Computed values

Na3MgNbO5 (C2/c)
functional: r²SCAN
volume: 11 Å³/atom

ThOs2SiC (Cmcm)
functional: r²SCAN
volume: 16 Å³/atom

LiTiNiAl (F-43m)
functional: r²SCAN
volume: 13 Å³/atom

LiCaAu2P2 (P-3m1)
functional: r²SCAN
volume: 19 Å³/atom